First-principles data

AM05 predicts that tetragonal ordered GaSb0.2As0.8 [I-4m2] has a volume of 23.9 Å³/atom.
r2SCAN meta-GGA predicts that YLuPSbO8 [I-4m2] has a volume of 13.1 Å³/atom.
HSE12s predicts that monoclinic Sn2Pb3CdSe4Te2 [C2] has a volume of 29.5 Å³/atom.
HSE06 hybrid DFT gives triclinic SiGe5O12 [P1] a calculated band gap of 5.68 eV.